Calculated properties

HSE gives Tl3Y3NpS8 (R-3m) a calculated energy band gap of 1.84 eV.
r²SCAN+rVV10 predicts that Cs2PbBr3Cl (Immm) has an electron effective mass m* of 0.27 m₀.
r²SCAN gives Sc2InGe (P21/m) a Sc 3d projected DOS at the Fermi level (states/eV per Sc atom) of 1.00, an In 5s projected DOS at the Fermi level (states/eV per In atom) of 0.012, an In 5p projected DOS at the Fermi level (states/eV per In atom) of 0.34, a Ge 4s projected DOS at the Fermi level (states/eV per Ge atom) of 0.010 and a Ge 4p projected DOS at the Fermi level (states/eV per Ge atom) of 0.16.
r²SCAN predicts that Dy3Ni13B2 (P6/mmm) has a maximum atomic-sphere spin moment excluding 4f moments of 0.49 μB.
r²SCAN+rVV10 predicts that ordered HgSe0.2S0.8 (P3m1) has an incompressibility of 59 GPa.
r²SCAN gives K2ZnP2O7 (P42/mnm) a shear modulus of elasticity of 28.5 GPa, a tensile modulus of 72.4 GPa, a Poisson's ratio ν of 0.27, a density ρ of 3.02 g/cc, a bulk modulus (K) of 51.0 GPa and an elastic anisotropy index Aᵁ of 0.28.
r²SCAN predicts that Ti2TaB (Cmcm) has a formation energy from the elements of -0.37 eV per atom.
HSE gives Rb3Y2ScS6 (C2/m) a calculated energy band gap of 3.09 eV.
r²SCAN+U predicts that schafarzikite-type MnSb2O4 has a K/G of 2.75, a longitudinal wave speed cL of 3.67 km/s, a transverse acoustic velocity of 1.82 km/s, an average speed of sound of 2.04 km/s, a Debye temperature of 239 K and a minimum phonon thermal conductivity of 0.63 W/(m·K).
r²SCAN+rVV10 shifted to the HSE06 gap predicts that C8H8Cl4N4Zn (Cmcm) has a direct absorption edge (α = 1 μm⁻¹) of 4.08 eV, a calculated optical absorption onset relative to Eg of 0.08 eV, a direct absorption edge (α = 10 μm⁻¹) of 4.17 eV, a linear absorption coefficient (direct transitions, 589 nm) of 0.00 per μm and an ideal solar conversion efficiency of a 0.5 micron thick PV cell without phonon-assisted absorption of 0.0 %.
r²SCAN predicts that LaCe2Cu4Si4 (Immm) has a worst-axis resistivity scaling figure of merit ρ0 × λ of 40.5 ×10⁻¹⁶ Ω m².
r²SCAN gives VW3Mo4 (Pmmm) a minimum vanadium–molybdenum bond distance d_min of 2.69 angstrom and a minimum tungsten–molybdenum bond distance d_min of 2.69 angstrom.
r²SCAN+rVV10 gives LaCu2Sb2O4Se2 (I4/mmm) a worst-axis resistivity scaling figure of merit ρ0 × λ of 414 ×10⁻¹⁶ Ω m².
r²SCAN predicts that SrRuSn2 (P21/m) has a Sr 4d projected DOS at the Fermi level (states/eV per Sr atom) of 0.38, a Ru 4d projected DOS at the Fermi level (states/eV per Ru atom) of 0.81, a Sn 5s projected DOS at the Fermi level (states/eV per Sn atom) of 0.044 and a Sn 5p projected DOS at the Fermi level (states/eV per Sn atom) of 0.29.
r²SCAN gives Rb3LiHg2F9 (P-3m1) a Hg spin moment magnitude (with SOC) of 0.17 μB and a total spin moment (SOC included) of 0.97 μB per formula unit.
r²SCAN predicts that LaHfIr2Zn (I-4m2) has a dNN(Ir–Ir) of 2.64 angstrom, a minimum hafnium–iridium bond distance d_min of 2.65 angstrom, a minimum iridium–zinc bond distance d_min of 2.65 angstrom and a minimum lanthanum–iridium bond distance d_min of 3.20 angstrom.
r²SCAN predicts that MgIr5Ga4 (P4/mmm) has a minimum iridium–gallium bond distance d_min of 2.55 angstrom and a minimum magnesium–iridium bond distance d_min of 2.70 angstrom.
r²SCAN+rVV10 predicts that CsVH2Cl8 (C2/m) has a principal component of the electric field gradient at the cesium site of 6.42 ×10²¹ V/m², an EFG asymmetry (Cs) of 0.64, an unsigned quadrupole coupling constant (QCC) of Cs of 0.533 MHz, a highest zero-field quadrupole resonance frequency of the Cs nuclei of 0.109 MHz, a principal component of the electric field gradient at the vanadium site of -0.65 ×10²¹ V/m² and an EFG asymmetry (V) of 0.83.
r²SCAN+SOC gives InVCl2F (P4/mmm) a μ_orb of V (spins ∥ c) of -0.027 μB and a μ_orb of V (spins ∥ a) of -0.028 μB.
r²SCAN+rVV10 predicts that Sr2Pt4SnBi3 (P-4m2) has a number of 6s electrons per bismuth atom in filled states of 1.8, an EF-referenced center of mass of the occupied Bi 6s partial DOS of -11.52 eV, a number of 6p electrons per bismuth atom in filled states of 3.5 and an EF-referenced center of mass of the occupied Bi 6p partial DOS of -3.73 eV.
HSE predicts that Ag2SnSeS2 (Cmc21) has a calculated energy band gap of 1.04 eV.
r²SCAN shifted to the HSE06 gap predicts that BaGaSnH (P3m1) has a zero-frequency electronic refractive index of 3.77, a high-frequency relative permittivity of 14.2, a RI at 589 nm of 4.65, a birefringence Δn at long wavelengths of 0.845, a birefringence at a wavelength of 589 nm of 0.751 and a direct absorption edge (α = 1 μm⁻¹) of 0.85 eV.
r²SCAN+U shifted to the HSE06 gap predicts that Mn2O(PO4) (Pnma) has a calculated optical absorption onset relative to Eg of 0.11 eV, a direct absorption edge (α = 10 μm⁻¹) of 2.67 eV, a linear absorption coefficient (direct transitions, 589 nm) of 0.33 per μm and an ideal solar conversion efficiency of a 0.5 micron thick PV cell without phonon-assisted absorption of 17.9 %.
r²SCAN+rVV10 predicts that Pb2HgI4 (R-3m) has an effective mass of holes in the a–b plane of 0.95 m₀ and a hole effective mass along c of 1.5 m₀.